With transition-state theory on r2SCAN+rVV10, we obtain for the reaction O-H* + Hf(NMe2)4 → O-Hf(NMe2)3* + HNMe2 (Hf(NMe2)4 = tetrakis(dimethylamido)hafnium) at a full inhibitor layer of dichlorodimethylsilane (bound by SiMe2Cl2 + H* → SiC2H6Cl* + HCl; 2.8 per nm²) on amorphous SiO2 surface with an OH density of 4.1 nm⁻² (1.45 nm² surface unit cell, gas-phase pressure of 10 Pa) (remark: not checked against measurements; from a constrained structure, not a true saddle; one patch of a glass that a learned potential made; the slab has a lower form; with estimated vibrations) an Arrhenius activation energy of the surface reaction starting from the adsorbed state at 250 °C of 0.11 eV, a log₁₀ of the Arrhenius prefactor for the surface reaction starting from the adsorbed state, in s⁻¹, at 250 °C of 9.9, a log10 of the rate constant from the adsorbed state in s⁻¹ at 250 °C of 8.8, a lg(k_rev/s⁻¹), T = 250 °C of 5.7 and a base-10 logarithm of the reactive sticking coefficient, 250 °C of -4.9.